{"formula": "HfSi", "sg": "#63", "xc": "r2SCAN meta-GGA", "energy liberated by reaction with solid Al [eV per Al atom]": 0.02, "first-stage gravimetric Al uptake capacity [%]": 39.2}
{"formula": "Ta3B2C", "sg": "#65", "xc": "r2SCAN meta-GGA", "remark": "the crystal is unstable", "energy liberated by reaction with solid Al [eV per Al atom]": 0.28}
{"formula": "ZrAl2Si", "sg": "#119", "xc": "r2SCAN meta-GGA", "remark": "the crystal is unstable", "energy liberated by reaction with solid Al [eV per Al atom]": 0.25}
{"formula": "Nb2PS", "sg": "#187", "xc": "r2SCAN meta-GGA", "remark": "the crystal is unstable", "energy liberated by reaction with solid Al [eV per Al atom]": 0.88}
{"formula": "DyNiAl2", "sg": "#63", "xc": "r2SCAN meta-GGA", "energy liberated by reaction with solid Al [eV per Al atom]": 0.44, "first-stage gravimetric Al uptake capacity [%]": 4.9}
{"formula": "Ti3InB4", "sg": "P-6m2", "xc": "r2SCAN meta-GGA", "remark": "the crystal is unstable", "energy liberated by reaction with solid Al [eV per Al atom]": 0.51}
{"formula": "Sc2B2O", "sg": "#166", "case": "species: Al, start: crystal", "xc": "r2SCAN meta-GGA", "energy liberated by reaction with solid Al [eV per Al atom]": 0.45, "first-stage gravimetric Al uptake capacity [%]": 14.1}